DFT results

formula & space group & functional & result \\
\hline
Cu2FeAlO5 & Pna21 & r2SCAN+U & maximum on-site magnetic moment 3.91 Bohr magnetons; spontaneous magnetization 0.40 T; magnetic energy difference ΔE = E_other − E_FM (lowest-energy other order) -43 meV per magnetic atom \\
CaBi2ZrS6 & P21/c & r²SCAN & volume 25.4 Å3/atom \\